A surface Ti atom (bonded to 5 O, and to O of the adsorbate; 1.0 Å below the adsorbate-free surface's top heavy atom) beside the adsorbed product of the step MeOH → OMe* + H* (MeOH dissociates at a bond to H) on bare (110) surface of rutile TiO2 (surface coverage 0.87 nm⁻²) was studied in r2SCAN on r2SCAN+rVV10 geometries (remark: the product may have lower forms), where its Bader charge of Ti (ground state) equals 2.31 e.
A surface Ti atom (bonded to 3 N, and to 2 O of the adsorbate; 0.1 Å above the adsorbate-free surface's top heavy atom) beside reacted RuO4 (split into Ru (on Ti) and 4 × O (on Ti)) on bare TiN(111), ending in Ti (coverage 1.08 per nm²) was studied in r2SCAN on r2SCAN+rVV10 geometries (remark: other products may be lower), where its Bader charge of Ti (ground state) equals 1.70 e and its Bader charge of Ti (with the core hole, counting its charge) equals 1.34 e.
A Ti atom (bonded to 5 N at 2.02 to 2.19 Å and 1 Cl at 2.54 Å; bonded to the added Cl; in the electrode's outer plane) at Cl on O's site (2.3 Å into the monoclinic ZrO2(010) from the electrode's outer plane) in a stack of monoclinic ZrO2(010) between TiN(001) electrodes was studied in DFT (r2SCAN) (remark: one small model of the interface; the stack has a lower, rebuilt form; includes a wider rearrangement of the stack; the stack's own moments are left out), where its Bader charge of Ti (ground state) equals 1.78 e.
Within DFT (r2SCAN), the complex formed by a lithium-on-magnesium substitution and a titanium-on-magnesium substitution (LiMg–TiMg) in MgO (space group Fm-3m, No. 225) (charge +1, atom: Ti with 6 O at 1.93 to 2.06 Å, part of the defect) is found to have a Bader charge of Ti (ground state) of 2.27 e.
Within r2SCAN on r2SCAN+rVV10 geometries, a Ti atom (in C9H21O3Ti; bonded to 3 O, and to 2 O of the surface) of the adsorbed product of the step O-H* + Ti(OiPr)4 → O-Ti(OiPr)3* + iPrOH on HfO2 (amorphous, 6.7 surface OH per nm²) (surface coverage 0.84 nm⁻²) (remark: one small patch, and a learned potential made the glass; the product may have lower forms) is found to have a Bader charge of Ti (ground state) of 2.25 e, a Bader charge of Ti (with the core hole, counting its charge) of 2.04 e and an adsorbate's gain of Bader electrons with the core hole (which overstates the charge transfer) of 0.50.
A surface Ti atom (bonded to H and 9 Ti, and to O of the adsorbate; 0.2 Å above the adsorbate-free surface's top heavy atom) beside reacted HCOOH (split into CHO2 (on Ti) and H (on Ti)) on adsorbate-free Ti (0001) facet (surface coverage 0.84 nm⁻²) was studied in r2SCAN on r2SCAN+rVV10 geometries (remark: other products may be lower), where its Bader charge of Ti (ground state) equals 0.52 e and its Bader charge of Ti (with the core hole, counting its charge) equals -0.07 e.
Within DFT (r2SCAN), titanium diffusing by the vacancy mechanism in NiSi2 (space group Fm-3m, No. 225) (substitutional on the Ni site, paired with V_Ni) is found to have a Bader charge of Ti (in the lowest state) of 1.11 e, a magnetic moment of Ti (in the lowest state) of 0 μB, a relaxation volume (in the lowest state) of 2.2 Å³, a shortest Ti-Si distance (in the lowest state) of 2.43 Å and a shortest Ti-Ni distance (in the lowest state) of 2.78 Å.
Within r2SCAN on r2SCAN+rVV10 geometries, a Ti atom (bonded to 4 O, and to 3 O of the surface) of intact adsorbed Ti(OMe)4 on clean α-Al2O3(0001) slab (surface coverage 0.73 nm⁻²) is found to have a Bader charge of Ti (ground state) of 2.30 e.